Computed values

Compound	Symmetry	System	Theory	Remark	Result
Mn4FeNi3Ge4	Imm2	-	DFT-PBEsol	-	mean bond length at the Ni site for 11-fold coordination 2.547 Å
IrAl₃	P6₃/mmc	Hf on the Ir site, 12.5% Hf substitution	DFT-HSE06	-	near-Fermi-level density of states (DOS, window half-width ≈ 0.4 eV) 0.131 states/eV per atom
Ni₂CuAl	I4/mmm	-	MACE-MPA-0 (machine-learned potential)	without LO-TO splitting	maximum zone-center phonon frequency (no LO-TO splitting) 297 cm^-1
Cu3AsS4	I-42m	Br substituting for S, 1 in 16	r2SCAN+SOC	-	near-Fermi-level density of states (DOS, window half-width ≈ 0.4 eV) 0.338 states/eV per atom
AuIn₃	Pmmn	-	DFT-PBEsol	doubtful	near-Fermi-level density of states (DOS, window half-width ≈ 0.2 eV) 0.410 states/eV per atom
CaMg2AsSb	P3m1	-	DFT-HSE06	-	theoretical smallest direct gap 1.686 eV
MgCd₂S₃	P-3m1	(10-10)-oriented surface, thickness t = 9.8 Å	DFT-HSE06	-	mean nearest-neighbour distance 2.495 Å; film thickness t from the outermost nuclear positions 8.556 Å; min. internuclear distance 2.419 Å
grattarolaite (Fe₃PO₇)	R3m	-	WC	not the ground state	theoretical highest occupied to lowest unoccupied eigenvalue gap 0.149 eV
Y₆C₂N	C2/m	(010)-oriented surface, thickness t = 5.3 Å	r2SCAN+SOC	-	near-Fermi-level density of states (DOS, window half-width ≈ 0.2 eV) 0.981 states/eV per atom
ZrPtZnIn	-	(110)-oriented film, around 9 angstroms thick, outermost indium swapped out for tin	DFT-PBEsol	-	mean nearest-neighbour distance 2.745 Å; thickness between the outermost atoms 8.009 Å; first-neighbor distance from a substitutional site to the film's host atoms 2.870 Å
palmierite-type Ba3Nb2O8	R-3m	Ca substituting for Ba (6-fold site), 1 in 12	vdW-DF3-opt2	-	substitution energy 0.5 eV
SiO2	P-1	Pt substituting for Si (site 1 of 2), 1 in 12	DFT-r2SCAN	-	total magnetic moment per cell 2 Bohr magnetons
WHfTe₃S	Cm	-	DFT (LDA)	doubtful: it includes the strain energy of another functional's geometry	energy relative to the composition-weighted average of WHfTe₄ and WHfS₄ in their Cm forms 25.51 meV/atom
Pb₅Se₂Te₃	Immm	(100)-oriented surface, thickness t = 8.9 Å	CHGNet 0.3.0 (machine-learned potential)	doubtful: the cells may differ in a second way, such as a distortion that only some of them made, so their differences needn't come from the stated change	surface formation energy 0.2 J/m²
MnSbSe₂Br	Pnma	(001)-oriented surface, thickness t = 12.7 Å	HISS	not the ground state	net spin moment 1.0 Bohr magnetons per atom
Sn₂Si₅	C2/m	neutral Sn vacancy defect (next to 3 Si and 1 Sn), 42 atoms per supercell	DFT-HSE06	-	theoretical highest occupied to lowest unoccupied eigenvalue gap 0.000 eV
BaSrRhGe	R3m	(11-20)-oriented surface, thickness t = 6.5 Å	DFT-HSE06	-	near-Fermi-level density of states (DOS, window half-width ≈ 0.2 eV) 0.606 states/eV per atom
Be₂ZnTe₃	Cc	(010)-oriented surface, thickness t = 18.3 Å	DFT-HSE06	-	theoretical band-gap energy 2.5 eV
Mg₃Y₃Ir₂Zn	P31m	neutral Y vacancy defect, 27-atom cell, μi = μi(pure element)	PET-OMat-S (machine-learned potential)	-	E_f 1.8 eV
Zr₃TaWC₅	Cm	neutral Ta-on-Zr antisite defect (site 3 of 3), 30-atom cell, μi = μi(pure element)	optPBE-vdW	doubtful: it includes the strain energy of another functional's geometry	E_f 0.5 eV
BaIrGeO6	P312	(11-20) surface, 10.2 Å film	DFT-PBEsol	not the ground state; doubtful: the cell isn't fully relaxed	E_vac − EF 5.7 eV
InGaPSb	Pmm2	(100) surface, 14.7 Å film	DFT-r2SCAN	-	mean nearest-neighbour distance 2.521 Å; film thickness t from the outermost nuclear positions 13.60 Å; min. internuclear distance 2.342 Å
NbAsO₅	P4/n	-	DFT-PBEsol	-	average volume per atom 13 Å³ per atom
BaAu₂Sn	R-3m	Cu on the Au site, site fraction 1/16	r2SCAN+SOC	doubtful: it includes the strain energy of another functional's geometry	substitution energy 0.6 eV